First-principles data

At the DFT-r2SCAN level, an In atom (bonded to 6 O; 3.38 Å from the defect) at interstitial H (charge -1; as H on metal; nearest metals Zn at 1.8 Å, In at 1.9 Å, Zn at 2.5 Å, In at 3.4 Å and Zn at 3.5 Å) in amorphous InGaZnO4 (cooled at 3 K/ps) (remark: such values missed their lab check, which had only other elements; a learned potential made the glass; usually not the lowest form at this charge; includes a lasting rearrangement of the glass) shows a nuclear quadrupole interaction constant C_Q(¹¹⁵In) of 219 MHz and an asymmetry parameter of the nuclear quadrupole interaction of 0.45.